Calculated properties

At the SOGGA level, In2Sn2BiSb [P-4m2] (remark: doubtful: the cell and its end members may not have kept one structure) shows an energy of mixing from InSnBi and InSnSb in the F-43m structure of -0.587 meV/atom.